{"formula": "Eu3S4", "sg": "I-43d", "xc": "RPBE", "E_form [eV atom⁻¹]": -1.82}
{"formula": "Ba2GdNbO6", "sg": "I4/m", "xc": "B3LYP", "lattice constant a [Å]": 6.042, "unit-cell edge length c [Å]": 8.621, "experiment": "a = 5.994, c = 8.511 Å (tetragonal)"}
{"formula": "akimotoite (MgSiO3)", "xc": "LDA", "lattice constant a [Å]": 4.701, "unit-cell edge length c [Å]": 13.427, "experiment": "a = 4.728, c = 13.559 Å (ilmenite type)"}
{"formula": "LiBaB9O15", "sg": "R-3c", "xc": "r2SCAN+D4", "computed VBM–CBM gap [eV]": 6.25}